Q: What does HISS give for interstitial H in amorphous In-Ga oxide (In:Ga = 2:1) (180-atom sample no. 6, Fermi level at the conduction band minimum, against ½H2) (remark: a learned potential made the glass; not checked against measurements; includes a lasting rearrangement of the glass)?
A: The ΔEf of OH adjacent to two trapped electrons at its lowest-energy site (q = -1) is -0.56 eV.

Task: estimate the dielectric-dependent range-separated hybrid r2SCAN result for an adsorbed Ti atom on free-standing monolayer 2H-WSe₂ under 2% biaxial compressive strain (remark: the same atoms are lower as another defect; a charge is only barely stable; such values missed their lab check).
Answer: (0/-) CTL above the VBM 2.59 eV, (0/-) CTL below the CBM 0.08 eV and ε(0/-1) vs. vacuum -3.11 eV

Task: estimate the DFT-HSE06 result for the Ti–C complex (Ti_Si–C_Si) in β-Si₃N₄ (M_tot = 1 μ_B at q = +1, M_tot = 0 μ_B at q = 0, metastable state at q = 0) (remark: such values missed their lab check).
Answer: emission linewidth at 0 K for electron capture by the +1 charge state 0.63 eV

Q: What does r2SCAN+rVV10 give for a rocksalt (RS) AlN supercell with 12.5 substitutional Mg atoms per 100 cation sites and 4.17 compensating vacancies per 100 N sites (zero external stress, random alloy modelled by one Al₄₂Mg₆N₄₆ SQS)?
A: The effective coordination of Al atoms is 5.6, the mean interatomic distance from Al to its bonded neighbors is 2.012 Å, the effective coordination of Mg atoms is 6.0, the mean interatomic distance from Mg to its bonded neighbors is 2.127 Å, the effective coordination of N atoms is 5.8 and the mean interatomic distance from N to its bonded neighbors is 2.023 Å.